At the MACE-MPA-0 (machine-learned potential) level, SnCdPb2Se4 in No. 160 (+0.8% uniaxial strain along [0001]) shows an atomic volume of 27.9 Å3/atom.
At the DFT-PBEsol level, V6Ge2P in P-62m shows an atomic volume of 13.1 Å3/atom.
At the DFT-PBEsol level, InPtMg2Sr in No. 107 shows an atomic volume of 24.2 Å3/atom.
According to PET-MAD-S 1.6 (machine-learned potential), Ir3Rh3V2 in No. 187 has an atomic volume of 13.6 Å3/atom.
At the AM05 level, Mn2FeIn in P4/mmm shows an atomic volume of 13.7 Å3/atom.
At the DFT (r2SCAN) level, WMoAgLaO8 in No. 82 shows an atomic volume of 14.0 Å3/atom.
At the revTPSS level, NiCoTa in No. 74 shows an atomic volume of 12.3 Å3/atom.
At the DFT-PBEsol level, Ti2AuAgAl2 in P-6m2 shows an atomic volume of 16.0 Å3/atom.